* Ca₂CdAs₂ (space group Cm, No. 8): DFT (r2SCAN) energy of the cheapest swap of two unlike atoms 0.83 eV
* Na₂AgIn₃ (space group Fmm2, No. 42), no spin: r2SCAN+rVV10 formation energy -0.15 eV per atom
* Ti₄Hg₂N(210) (space group Fd3̄m, No. 227): DFT-PBEsol surface energy 1.55 J/m²
* TiV₂C₂ (space group R3̄m, No. 166): DFT (r2SCAN) density 5.46 g/cm³, energy above competing phases 8 meV/atom, cohesive energy 6.59 eV/atom, states at Fermi level 0.29 per eV per atom
* Tb₂Ag₂GaAl₃ (space group P2/m, No. 10), no spin: DFT (r2SCAN) density 7.24 g/cm³, states at Fermi level 0.381 per eV per atom
* Ni12Pt2Si7 (space group P-6): DFT-PBEsol magnetic moment 0.00 μB per atom
* Ti₁₅TcS₃₂ (space group Cm, No. 8): r2SCANh formation energy -1.46 eV per atom
* Ca4Al6O13 (space group I-43m): G0W0@r2SCAN, before the exciton calculated band gap by G0W0, before the exciton 6.75 eV
* CuGa₅Se₈(100) (space group C2, No. 5): DFT (r2SCAN) surface energy 0.47 J/m²
* Zr₅W (space group P6̄m2, No. 187): r2SCAN+rVV10 density 8.02 g/cm³, energy above competing phases 272 meV/atom, cohesive energy 6.14 eV/atom, states at Fermi level 0.73 per eV per atom
* LaTi₇O₁₆ (space group Immm, No. 71): r2SCANh magnetic moment 0.00 μB per atom
* Cu₂ZnSiSe₃S(010) (space group Pc, No. 7): DFT (r2SCAN) (remark: on (010), next to Se and Zn) barrier to splitting gaseous H2 in r2SCAN 1.239 eV, transition-state energy for splitting H2 in r2SCAN 1.24 eV, energy of H2's fragments side by side in r2SCAN 0.98 eV
* La₂Ni₄GeP₃ (space group P4mm, No. 99): DFT (r2SCAN) bulk modulus 107 GPa
* La₃Zn₄Ga₄ (space group Immm, No. 71): DFT (r2SCAN) bulk modulus 72 GPa
* Ra₃LaO₄ (space group C2/m, No. 12): DFT (r2SCAN) elongation of the equilibrium shape 1.4, flatness of the equilibrium shape 1.241, share of the equilibrium shape on its main form of face 47 %, formation energy of a 5 nm particle -2.637 eV per atom
* Ag₁₅CuCd₈Si₈S₃₂(100) (space group P1, No. 1): DFT (r2SCAN) surface energy 0.28 J/m²